DFT results

Q: What does HSE06 give for Ba$_2$PCl (space group R$\bar{3}$m)?
A: The theoretical electronic band gap is 1.83 eV.

Q: What does r2SCAN, of the electrons alone, at long wavelengths give for Sn2SeBr2 (space group R-3m)?
A: The birefringence magnitude is 0.733 and the optical index n is 2.945.

Q: What does r²SCAN give for MgP$_2$O$_6$ (space group C2)?
A: The magnetic moment per atom is 0.00 μB per atom.

Task: estimate the r²SCAN result for La$_2$Rh$_2$Au (space group Cmmm).
Answer: energy above the convex hull of competing phases 8 meV per atom and total density of states (TDOS) at E$_F$ 0.55 per eV per atom

Task: estimate the r2SCAN+rVV10 result for TiP$_2$S$_7$ (space group C2).
Answer: E$_{exfol}$ 10.8 meV Å⁻²

Task: estimate the PBEsol result for BaZrCl6 (space group R-3).
Answer: formation energy per atom -2.14 eV/atom

Q: What does r2SCAN+rVV10 give for Zr$_2$CdTe (space group Fm$\bar{3}$m)?
A: The photon-energy span of the hyperbolic band is 0.00 eV, the chroma √(a*² + b*²) is 10, the L* value is 85, the a* is 4, the b* is 9 and the minimum plasma energy over polarizations is 4.23 eV.

Q: What does r2SCAN+rVV10 give for Ra$_2$Bi (space group I4/mmm)?
A: The magnetic moment per atom is 0.00 μB per atom.

Task: estimate the PBE, from the optical spectrum result for Zr$_2$InC MAX phase (wavelength: 633, thickness: 10).
Answer: intraband plasma frequency 3.66 eV

Task: estimate the r²SCAN result for BaCu$_3$Te$_3$ (space group P6$_3$/m).
Answer: Fermi velocity v$_F$ 3.06 10⁵ m/s

In experiments on HgI2 (P42/nmc), the band gap is 2.1 eV (red tetragonal, 300 K).
Task: estimate the DD-RSH-CAM with spin-orbit coupling result for α-HgI2 (space group P42/nmc).
Answer: theoretical electronic band gap 2.36 eV

Q: What does r²SCAN give for Ba2CuScO4 (space group P4/mmm) (remark: without LO-TO splitting)?
A: The highest phonon wavenumber at q = 0 (without LO–TO splitting) is 683 1/cm.

Q: What does r2SCAN with spin-orbit coupling give for tetradymite Bi$_2$Te$_2$S?
A: The E$_{inv}$ (r2SCAN, negative for inverted bands) is -0.18 eV.

Q: What does r²SCAN give for Li$_3$PS$_4$ (space group Cm)?
A: The volume is 19.9 Å³ per atom.

Q: What does HSE06 give for Cs$_3$MgH$_5$ (space group I4/mcm)?
A: The theoretical electronic band gap is 3.47 eV.

Task: estimate the r2SCAN+rVV10 result for CuAu$_3$S$_2$ (space group R$\bar{3}$m).
Answer: formation energy per atom -0.05 eV/atom

Q: What does r2SCAN+rVV10 give for Ti$_2$O$_3$(OH)$_2$·2H$_2$O (space group Cm)?
A: The volume is 8.7 Å³ per atom.

Q: What does a calculation of effective masses (r2SCAN on HSE06's structure, without spin-orbit coupling) give for CdSiO$_3$ (space group R$\bar{3}$c)?
A: The smallest principal effective mass of holes is 1.97 m₀, the m$_h$* along the heaviest direction is 1.98 m₀, the energy separation to the next band at the valence band maximum is 0.00 eV, the minimum CB to CB+1 separation ΔE$_{min}$ around the CBM is 1.28 eV and the minimum energy spacing between the highest and second-highest valence bands near the band edge is 0.00 eV.

Task: estimate the r2SCAN+rVV10 result for CsH (space group P6$_3$/mmc).
Answer: magnetic moment per atom 0.00 μB per atom

Task: estimate the QSGW with the vertex result for KTlAl$_2$Te$_4$ (space group I$\bar{4}$).
Answer: fundamental gap from vertex-corrected quasiparticle self-consistent GW 3.29 eV and lowest direct QP bandgap (QSGW incl. vertex correction) 3.44 eV

Task: estimate the HSE06 result for Na$_5$AgSb$_2$S$_6$ (space group Pm).
Answer: formation energy per atom -0.81 eV/atom

Task: estimate the r²SCAN result for Li$_2$RuSi (space group R$\bar{3}$m).
Answer: volume 13.0 Å³ per atom

Q: What does r²SCAN give for Ga$_{12}$P$_{10}$Se$_2$S (space group Imm2)?
A: The volume is 21.0 Å³ per atom.

Task: estimate the r²SCAN result for BaGa$_2$O$_3$S (space group Imm2).
Answer: low-frequency dielectric constant 11.8

Q: What does r²SCAN give for cubic NaTaO$_3$ (space group Pm$\bar{3}$m) (remark: without LO-TO splitting)?
A: The highest phonon wavenumber at q = 0 (without LO–TO splitting) is 588 1/cm.

Q: What does optB86b-vdW give for MgPdI$_6$ (space group P312)?
A: The volume is 35.8 Å³ per atom.

Task: estimate the r2SCAN+rVV10 result for Li$_2$Tl$_2$Sn$_7$Se$_9$ (space group Imm2).
Answer: crystallographic density D$_x$ 6.20 g/cm³, energy above the convex hull of competing phases 46 meV per atom, cohesive energy 3.39 eV/atom and total density of states (TDOS) at E$_F$ 0.00 per eV per atom

Q: What does r²SCAN give for LaPd2Ge (space group R-3m)?
A: The volume is 20.8 Å³ per atom.

Q: What does phonons alone in r2SCAN, at 300 K give for Sc4CS3 (space group Cmmm)?
A: The mean free path of conduction electrons at 300 K with the r2SCAN meta-GGA is 8.1 nm.

Task: estimate the r²SCAN result for LiSrIBr$_2$ (space group P6$_3$/mmc).
Answer: crystallographic density D$_x$ 3.75 g/cm³, energy above the convex hull of competing phases 41 meV per atom and cohesive energy 3.43 eV/atom

Task: estimate the r2SCAN+rVV10 result for BaIBr$_2$ (space group P$\bar{1}$).
Answer: formation energy per atom -1.85 eV/atom

Task: estimate the r2SCAN+rVV10 result for Hg$_2$MoO$_4$ (space group P2/c).
Answer: formation energy per atom -1.35 eV/atom